DFT results

With r2SCAN+rVV10, we obtain for a short-circuited Cu(001)/PbTiO3(001)/Cu(001) capacitor with a tetragonal P4mm film (thickness 17 cation planes, TiO2 ends, fcc Cu electrodes strained to the ferroelectric, ideal sharp monodomain model, plane numbering from the tail side of P) (remark: not checked against measurements; the electrode is strained by up to 8.7%) a mean cation Bader charge in cation plane 13 of 2.30 e, a mean cation Bader charge in cation plane 14 of 1.43 e, a mean cation Bader charge in cation plane 15 of 2.28 e, a mean cation Bader charge in cation plane 16 of 1.42 e and a mean cation Bader charge in cation plane 17 of 2.08 e.

Calculations on a short-circuited capacitor of tetragonal P4mm PbTiO3 (001) between a SrO-terminated SrRuO3(001) bottom electrode and an Al(001) top electrode (17 cation planes thick, ending in TiO2, cubic perovskite SrRuO3 and fcc Al strained to fit the film, abrupt single-domain model, polarized away from the top interface, reached by spontaneous reversal from the opposite polarity, planes counted from the interface that the polarization points away from) with r2SCAN+rVV10 (remark: not checked against measurements; an electrode reconstructed) yield a mean cation Bader charge in cation plane 13 of 2.28 e, a mean cation Bader charge in cation plane 14 of 1.43 e, a mean cation Bader charge in cation plane 15 of 2.28 e, a mean cation Bader charge in cation plane 16 of 1.42 e and a mean cation Bader charge in cation plane 17 of 2.25 e.

With r2SCAN+rVV10, we obtain for a shorted capacitor of tetragonal (P4mm) PbZr0.5Ti0.5O3 (001) between Rh(001) electrodes (16 cation planes thick, ending in (Zr,Ti)O2 below and PbO above, ordered alloy, fcc Rh strained to fit the film, single domain, polarized toward the top interface, planes counted from the interface that the polarization points away from) (remark: not checked against measurements; the electrode is strained by up to 6.0%) a mean cation Bader charge in cation plane 13 of 2.46 e, a mean cation Bader charge in cation plane 14 of 1.40 e, a mean cation Bader charge in cation plane 15 of 2.46 e and a mean cation Bader charge in cation plane 16 of 0.95 e.